Computed values

When a Ga atom (bonded to 4 O; 3.96 Å from the defect) at an O vacancy holding one H (charge +1; as H on metal; the missing O was bonded to 2 Ga and 1 Zn; nearest metals Ga at 1.7 Å, Ga at 2.2 Å, Zn at 2.7 Å, Ga at 2.9 Å and Ga at 3.5 Å) in non-crystalline In–Ga–Zn oxide with [In]:[Ga]:[Zn] = 1:4:1 is calculated with HSE06 on r2SCAN geometries (remark: such values missed their lab check; a learned potential made the glass; the sign means little, as η is near 1), the ⁷¹Ga C_Q is -18.5 MHz. We ran HSE06 on r2SCAN geometries on a Ga atom (bonded to 4 O; 3.82 Å from the defect) at an O vacancy holding one H (charge +1; as H on metal; the missing O was bonded to 1 In, 1 Ga and 2 Zn; nearest metals Ga at 1.8 Å, Zn at 2.2 Å, In at 2.5 Å, Zn at 2.9 Å and Ga at 3.2 Å) in amorphous In-Ga-Zn oxide (In:Ga:Zn = 1:1:2) (remark: such values missed their lab check; a learned potential made the glass) and found that its ⁷¹Ga C_Q is -11.8 MHz.